DFT results

Compound; Space group; Functional; Result; expt.
triclinic AgAs2P2Br; No. 2; DFT-HSE06; calculated band gap 1.08 eV; -
hexagonal PdTl; No. 194; DFT-r2SCAN; "volumetric mass density 11.92 g/cm³; cohesive energy (E_coh) 3.30 eV per atom; electronic DOS g(EF) 0.33 per eV per atom"; -
orthorhombic RbP2N3S; No. 28; r2SCAN+rVV10; calculated direct band gap 3.20 eV; -
hexagonal YNi2Al3; No. 191; DFT-r2SCAN; "volumetric mass density 5.07 g/cm³; energy above the convex hull of competing phases -7 meV/atom; cohesive energy (E_coh) 4.72 eV per atom; electronic DOS g(EF) 0.36 per eV per atom"; -
tetragonal CoBe3; No. 139; DFT-r2SCAN; mean atomic volume 8.3 Å^3/atom; -
Cs2Cd3Bi; P63/mmc; PET-MAD, harmonic (on a structure that the potential relaxed and DFT didn't); "frequency of the softest zone-centre optic mode with a machine-learning interatomic potential (negative when imaginary) -37 cm-1; highest Γ-point phonon frequency without LO-TO splitting (machine-learning potential) 88 cm-1; minimum phonon frequency over cell-doubling q-points with a machine-learned interatomic potential (negative values denote imaginary frequencies) -24 cm-1; largest imaginary phonon frequency from a machine-learning potential (given as negative, 0 if none) -37 cm-1; highest phonon wavenumber calculated with a machine-learning force field 95 cm-1"; -
trigonal RbLuTe2; No. 164; r2SCAN+rVV10; magnetic moment 0.00 μB/atom; -
tetragonal Sr2MnI4F2; No. 115; r2SCAN with spin-orbit coupling in second variation; orbital contribution μL to the moment of the most magnetic atom in r²SCAN 0.025 Bohr magnetons; -
orthorhombic uranous oxide; No. 64; DFT-HSE06; "largest site-resolved magnetic moment 1.70 Bohr magnetons; saturation magnetic polarisation Js 0.00 T; energy by which FM order is favored over the best competing order -4 meV per magnetic atom"; UO2 (fluorite, Fm-3m): ordered moment = 1.74 μB (for U)
orthorhombic GdCrS3; No. 62; DFT-PBE; E_form -1.40 eV per atom; -
orthorhombic lithium chlorate; No. 31; DFT-HSE06; calculated direct band gap 5.36 eV; -
rhombohedral TlNdSe2; No. 166; HSE06+D3; mean atomic volume 29.3 Å^3/atom; -
hexagonal lithium molybdenum selenide; No. 176; DFT-r2SCAN; magnetic moment 0.00 μB/atom; -
tetragonal rubidium indium selenide; No. 140; DFT-HSE06; calculated band gap 2.72 eV; -
hexagonal ordered Ba0.25Ca0.75Se; No. 187; DFT-r2SCAN; first-stage gravimetric selenium release capacity 41.3 %; -
cubic silver antimony ditelluride; No. 227; DFT-PBE; "volumetric mass density 7.03 g/cm³; energy above the convex hull of competing phases 16 meV/atom; cohesive energy (E_coh) 2.60 eV per atom; electronic DOS g(EF) 0.26 per eV per atom"; AgSbTe2 (Fm-3m): density = 7.12 g/cm³ (composition possibly Ag19Sb29Te52)